DFT results

crystal; symmetry; case; method; calculated energy band gap [eV]; observed
Na2BeSnP2; P3m1; -; GGA-PBEsol; 0.70; -
Pb2MgGeS4; Pmm2; -; HSE; 0.50; -
CSe2; P42/mnm; at 1 GPa; optB86b-vdW; 1.98; -
Mg2MnIBr5; Cm; spins ferromagnetic; r²SCAN; 2.97; -
CoIrPt2Cu2; C2/m; -; r²SCAN; 0.00; -
K5CuO2Te; P4/mmm; -; HSE; 2.53; -
scandium aluminate; R-3c; -; TPSS; 4.25; -
silver indium diselenide; P4_2/m; -; HSE; 3.21; AgInSe2 (chalcopyrite, I-42d): band gap = 1.24 eV (300 K)